Computed values

TiCu3Al2 (P63/mmc), (10-10) surface, 7.1 Å film by GGA-PBEsol -> theoretical bandgap energy 0.0 eV
rutile SnO2 (P42/mnm) by HSEsol -> theoretical bandgap energy 2.8 eV; vs measured: band gap 3.6 eV (tetragonal)
SnAsS (P-1, No. 2) by PBE0-1/3 -> theoretical bandgap energy 2.4 eV
Mg2La3Pt2AuIn (Amm2, No. 38) by HSE -> theoretical bandgap energy 0.0 eV
AgCu3, film with its surfaces parallel to the (110) planes, about 8 Å thick ({100} on the underlying cubic axes), with Rh for the outermost Ag by HSE03 -> theoretical bandgap energy 0.0 eV
CsCl-type CoAl by PBEsol+DMFT -> theoretical bandgap energy 0.0 eV; vs measured: band gap 0 eV (metallic, no gap)
U2N2Te (I4/mmm, No. 139) by HSE (remark: doubtful) -> theoretical bandgap energy 0.3 eV
ordered Ga0.7Al0.3 (100) (C2/m, No. 12), 7.4 Å film by HSE12s -> theoretical bandgap energy 0.0 eV
BaPd2Al5 (010) (Immm, No. 71), 7.3 Å film by HSE -> theoretical bandgap energy 0.0 eV
MgSc4PtCu2 (R-3m, No. 166) by HISS -> theoretical bandgap energy 0.0 eV
La2ScInO6 (010) (P21/c, No. 14), 8.5 Å film by HSE -> theoretical bandgap energy 4.1 eV
HfTi2O (Cmmm, No. 65) by PBEsol+DMFT -> theoretical bandgap energy 0.0 eV